Computed values

r2SCAN meta-GGA gives tetragonal LaCaSi4 (space group I-4m2) a bulk modulus of 73 GPa.